Simulation summary

## Y3PdZn2 (space group P4/mmm)
PBEsol results
lowest optical phonon frequency at Γ (imaginary shown as negative): 72.93 1/cm

## Cu₇Si (space group No. 225)
vdW-DF results
E_f: 0.00 eV/atom

## YTaAs (space group I4/mmm), +1.5% biaxial strain in the (001) plane
r2SCAN results
(001) out-of-plane strain: -0.928 %

## Li2MgZnAs2 (space group P-4m2)
PBEsol results
E_f: -0.55 eV/atom

## AlSbSe₃ (space group No. 12)
MACE-MPA-0+D3(BJ) (machine-learned potential) results
remark: without LO-TO splitting
highest phonon wavenumber at q = 0 (without LO–TO splitting): 336 1/cm

## wurtzite BeO, +2% uniaxial strain along [11-20], other dimensions held
MACE-MPA-0 (machine-learned potential) results
E_strain: 3.176 meV per atom
σ (uniaxial, tension positive): 7.037 GPa

## CaPdBi (space group No. 216)
LDA results
E_f: -0.76 eV/atom

## MgCd₂Be₂Te₅ (space group No. 119), +2.25% shear strain between [001] and [110]
r2SCAN results
remark: without LO-TO splitting
highest phonon wavenumber at q = 0 (without LO–TO splitting): 458 1/cm

## PdSb₂ (space group No. 58), +1.2% uniaxial strain along [010]
r2SCAN results
a: 5.313 Å
b-axis lattice constant: 6.660 Å
c: 4.079 Å
density: 8.053 g cm⁻³
avg. NN distance rNN: 2.677 Å
shortest Sb–neighbor distance in the first coordination shell: 2.677 Å
lab value: unstrained PdSb2 (pyrite, Pa-3): density 8.625 g/cm³ (298 K)

## InGa₂Sb₃ (space group No. 119)
PET-OMAD-S (machine-learned potential) results
E_f: -0.10 eV/atom

## Ca₂RhCuGa (space group No. 44), at 2 GPa
r2SCAN+SOC results
V/N: 19.9 Å³/atom

## Hf3MnO (space group Pm-3m)
HSE06 results
compression modulus: 145 GPa

## NiGe (space group No. 191)
r2SCAN results
density of electronic states g(E) within roughly 0.2 eV on either side of the Fermi level: 0.610 states/eV per atom
isotropically averaged Drude plasma energy: 5.016 eV
bare in-plane plasma frequency ωp,ab: 3.999 eV
intraband plasma energy for polarisation parallel to the c axis: 6.596 eV
(ρλ)_avg over directions: 10.36 10⁻¹⁶ Ω m²
bulk resistivity × MFP, basal plane: 13.83 10⁻¹⁶ Ω m²

## cubic GeTe (space group No. 225)
r2SCAN results
a: 5.974 Å
density: 6.237 g cm⁻³
avg. NN distance rNN: 2.987 Å
lab value: a = 6 Å (cubic rock-salt), density 6.19 g/cm³ (β, cubic)

## HfZr2 (space group P6/mmm), -1% biaxial strain in the (0001) plane
r2SCAN results
density of electronic states g(E) within roughly 0.2 eV on either side of the Fermi level: 0.680 states/eV per atom
mean magnitude of the group velocity on the Fermi surface: 4.021 10⁵ m/s
E_strain: 3.452 meV per atom
average of the two in-plane principal stresses (tension taken as positive): -2.478 GPa

## ordered Cd₀.₇₅Hg₀.₂₅O (space group No. 221)
PET-MAD-S 1.6 (machine-learned potential) results
lowest optical phonon frequency at Γ (imaginary shown as negative): 80.05 1/cm